DFT results

I-substituted 2H-WS$_{2}$ (P63/mmc, 6.25% of the S sublattice, 2.3×10²¹ dopants/cm³), neutral dopants periodically arranged in the layered bulk, cell fixed to the undoped r2SCAN+rVV10 one, spin-orbit interaction omitted | TASK on r2SCAN+rVV10 geometries (remark: the same calculation in HSE06 missed its lab check) | conductivity effective mass along c (pristine host, rigid-band model, same electron density): 1.11 mₑ | free-carrier optical mass for light polarized perpendicular to c (rigid-band host, equal electron concentration): 0.533 mₑ
In-Ga-O in the amorphous phase (In:Ga at. ratio 1:1), O atom (bonded to 1 In and 3 Ga; 3.67 Å from the defect) at interstitial H (charge -1; as a hydroxyl; nearest metals Ga at 2.5 Å, In at 2.5 Å, In at 2.7 Å, In at 2.7 Å and In at 2.8 Å) | HSE06 on r2SCAN geometries (remark: such values missed their lab check; a learned potential made the glass; it may ionize in a larger cell; metals trap two of the electrons, and in HSE06 such forms are almost never as stable as charge +1; includes a lasting rearrangement of the glass) | ¹⁷O QCC (C_Q): 3.88 MHz
the reactant complex of the gas-phase ligand exchange CoCl2 + Zn(C2H5)2 → Co(C2H5)Cl + Zn(C2H5)Cl, quartet | PW6B95-D3(BJ)//ωB97X-D3(BJ) (remark: not checked against measurements) | enthalpy relative to the separated reactants at 298 K: -42.2 kJ mol⁻¹
clean ($\bar{1}$11)-oriented monoclinic ZrO$_{2}$ surface, Si atom (bonded to 2 H and 2 Cl, and to O of the surface) of intact adsorbed SiH2Cl2, adsorbate coverage of 0.75 per nm² | HSE06 ΔSCF on r2SCAN+rVV10 geometries (remark: its lab check passed, but had no case like this; at best metastable, as a reacted form is lower) | Si 2p3/2 BE (vs. E$_{vac}$ of the adsorbate-free surface, one-point calibration to experiment): 107.04 eV
Co(iPr-dad)2 adsorbed on Si-terminated CoSi2(111) precovered with 16.1 Si per nm², 1.49 nm² cell, iPr-dad: 1,4-diisopropyl-1,4-diazabutadiene | r2SCAN+rVV10//rev-vdW-DF2 (remark: the same calculation in rev-vdW-DF2 missed its lab check on clean surfaces) | adsorbate binding energy (negative = attractive): -1.66 eV
wurtzite aluminum nitride, nitrogen-site selenium, charge 0, spin 1/2, about Cs symmetry, nucleus: Al with 4 N at 1.86 to 1.90 Å, 4.96 Å from the atom with the most spin, mean of 2 alike | PBEsol on HSE06 geometries (remark: the isotropic part lacks core polarization) | isotropic ²⁷Al HFCC: 47.4 MHz | ²⁷Al dipolar hyperfine coupling b (A$_{∥}$ = a$_{iso}$ + 2b): 1.16 MHz
AlH(CH$_{3}$) adsorbed on the Al-terminated RuAl(100) surface precovered with 14.9 Al atoms/nm², 1.07 nm² surface supercell | optB88-vdW//rev-vdW-DF2 (remark: the same calculation in rev-vdW-DF2 missed its lab check on clean surfaces; the layer is metastable) | E$_{form}$ (ref. Al(s), CH$_{4}$(g)): 0.07 eV | coverage-induced change in adsorption energy from the clean surface (positive if weaker): 0.01 eV
diamond-cubic germanium [Fd$\bar{3}$m, #227], iron interstitial, 1×10^20 uncharged defects per cm³, each with 2 unpaired electrons | r2SCAN + T-matrix and Boltzmann transport (remark: this method missed its lab check; leaves out scattering by the defect's spin or reorientation; sensitive to a small gap between the defect's levels) | mean phonon-defect scattering rate τ⁻¹ at a frequency of 0.5 THz: 0.023 ns⁻¹ | mean phonon-defect scattering rate τ⁻¹ at a frequency of 1 THz: 0.47 ns⁻¹ | mean phonon-defect scattering rate τ⁻¹ at a frequency of 1.5 THz: 4.5 ns⁻¹ | mean phonon-defect scattering rate τ⁻¹ at a frequency of 2 THz: 48 ns⁻¹ | mean phonon-defect scattering rate τ⁻¹ at a frequency of 3 THz: 41 ns⁻¹ | mean phonon-defect scattering rate τ⁻¹ at a frequency of 4 THz: 37 ns⁻¹
reduced-density amorphous InGaZnO$_{4}$ (ρ = 5.24 g cm⁻³), O atom (bonded to 3 In; 3.95 Å from the defect) at an O vacancy with one H 3.9 Å away (charge -1; as H on metal; the missing O was bonded to 2 In and 1 Ga; the metals nearest to the vacant site are In at 1.6 Å, In at 2.0 Å, In at 2.9 Å, In at 3.5 Å and Ga at 3.5 Å) | HSE06 on r2SCAN geometries (remark: such values missed their lab check; a learned potential made the glass; metals trap two of the electrons, and in HSE06 such forms are almost never as stable as charge +1) | ¹⁷O QCC (C_Q): 3.79 MHz
4H-silicon carbide, complex formed by carbon-site chlorine and silicon-site phosphorus, 4H polytype, charge +1, spin 1/2, on the hexagonal site of C and the hexagonal site of Si, about Cs symmetry, nucleus: Cl with 3 Si at 2.20 to 2.46 Å, part of the defect, 2.46 Å from the atom with the most spin | HSE06 (remark: the isotropic part lacks core polarization; in a test radical the isotropic part was over 25% off the all-electron value) | isotropic part of the ³⁵Cl hyperfine interaction: 68.8 MHz | axial part b of the chlorine-35 hyperfine interaction (where A∥ = a + 2b): 2.21 MHz
H_O in a-InGeO (In:Ge = 5:1), site average | HISS + transition-state theory with r2SCAN prefactors (remark: a learned potential made the glass; not checked against measurements; in r2SCAN it would probably ionise first at some sites) | log₁₀ Γ (Γ in s⁻¹), minimum-barrier H hop between metal sites, charge +1, T = 100 °C: -6.6 | log₁₀ Γ (Γ in s⁻¹), minimum-barrier H hop between metal sites, charge +1, T = 250 °C: -1.1 | log₁₀ Γ (Γ in s⁻¹), minimum-barrier H hop between metal sites, charge +1, T = 400 °C: 1.9
Pbca ZrO$_{2}$ doped with 3.12% Ca on the cation sublattice, with 1.56% charge-compensating plus 3.12% uncompensated vacancies on the O sublattice, zero external stress, random alloy modelled by one Zr$_{31}$CaO$_{61}$ SQS | r²SCAN (remark: not checked against measurements) | ΔE vs. Pca2_1: -7.3 meV per formula unit